Formula; Symmetry; Case; Method; Remark; E_f [eV/atom]
SbTe; No. 194; from an initial WZ structure; r²SCAN; doubtful: it includes the strain energy of another functional's geometry; 0.26
Hf₃Se₂S₄; No. 2; -; WC; doubtful: it includes the strain energy of another functional's geometry; -1.64
ScB₄As₅; No. 160; -; PBEsol; -; -0.03
HgMnS2; Cm; -; PBE; -; -0.35
NiPtSi₄; No. 166; -; PBE; doubtful: it includes the strain energy of another functional's geometry; -0.36
infinite-layer CuCaO₂; -; -; MACE-MPA-0 (machine-learned potential); -; -1.92
ordered Ge₀.₂₅Si₀.₇₅; No. 42; -; optB88-vdW; -; 0.13
Al8Se5S3; Cm; -; r2SCAN+D3(BJ); -; -0.90
PdCo2Si6; P-3m1; -; LDA; -; -0.51
ordered AlP₀.₅As₀.₅; No. 115; P-4m2-type order, 22% pairs of dissimilar atoms; PET-OMAD-S (machine-learned potential); -; -0.50
Mg7MnAs4; P-42m; -; MACE-MPA-0 (machine-learned potential); -; -0.22
Te₂SiO₆; No. 14; -; PBEsol; -; -1.68